- Co<sub>4</sub>FeGe<sub>2</sub>Mn (Amm2): DFT (r2SCAN) magnetization M 1.38 μB per atom
- Br/CN-modified Si(111) (θ_Br = 2/3, θ_CN = 1/3): our DFT code (LDA) grafting energy -0.525 eV per site, ionization potential (IP) 6.63 eV, vacuum level relative to the conduction band minimum 6.16 eV
- magnesium-doped CuAlO<sub>2</sub> containing 50 mol% CuGaO<sub>2</sub>, with a dopant concentration of 10^20.7 cm⁻³, after growth in 10^−2 bar of hydrogen at 1100 °C, copper share 1 and anion share 0.8 followed by annealing at 600 °C: our DFT code (r²SCAN) (remark: hydrogen from H2 or its compound with the anion, whichever gives it the lower chemical potential) decimal logarithm of the hole number density per cubic centimetre 19.90, acceptor ionisation energy 0.497 eV, log10 of the compensating charge density in cm⁻³ 15.04
- Ba<sub>2</sub>IrLiP (P6<sub>3</sub>/mmc): DFT-PBE V/N 28.2 Å3/atom
- Ba<sub>2</sub>H<sub>2</sub>Te (I4/mmm): hybrid DFT (HSE06) theoretical energy gap 2.44 eV
- orthorhombic antiperovskite Ba<sub>3</sub>GeO, (120) face: r²SCAN+rVV10 (remark: perhaps lowered by a distortion) specific surface energy 0.67 J/m2
- H–Si(CH<sub>2</sub>)(NH)–O–Si–OH dimer under +2% strain: Quantum ESPRESSO (PBE, equivalent core) N(1s) core-electron binding energy shift -1.11 eV, right-atom Si 2p BE shift 1.77 eV
- AgBaBi (P4/nmm): DFT (r2SCAN) magnetization M 0.00 μB per atom
- gallium-doped germanium grown at 900 °C with a dopant concentration of 10^20.5 cm⁻³: VASP (PBEsol) decimal logarithm of the hole number density per cubic centimetre 20.50, acceptor ionisation energy 0.00790 eV, log₁₀ of the solubility C<sub>sol</sub> in cm⁻³ 20.96
- Cs<sub>2</sub>Pt<sub>3</sub>S<sub>4</sub> (Fmmm), H<sub>i</sub> defect: r²SCAN+rVV10, against HSE06's band edges donor ionization energy 0.96 eV, acceptor ionization energy ΔE<sub>A</sub> from the valence band edge 2.16 eV, min(E<sub>T</sub> − E<sub>V</sub>, E<sub>C</sub> − E<sub>T</sub>) for the deepest defect level 0.96 eV
- GaO<sub>3</sub>Pr (R-3c): DFT (r2SCAN) formation energy per atom -2.90 eV/atom
- Cu<sub>4</sub>Ge<sub>4</sub>Nd<sub>3</sub> (Immm), (001) face: DFT (r2SCAN) specific surface energy 1.42 J/m2
- Pt<sub>3</sub>Ag/Re(0001) slab strained by −1.5% and held at 120 °C: our DFT code (PBE) energy change of the most favourable swap with the second atomic layer 0.83 eV, metal–CO stretching wavenumber at the top site 448 cm-1, atop CO C-O stretch 2043 cm-1
- ZrSnS3 (Pnma): r²SCAN+rVV10 formation energy per atom -1.30 eV/atom
- Ge: the Ge(001) surface with 3 O and 1 P added, structure a8fbac: our DFT code (PBEsol) energy difference ΔE with respect to the starting configuration 0.14 eV
- Cl<sub>3</sub>K (Pnma): DD-r²SCANH theoretical energy gap 5.38 eV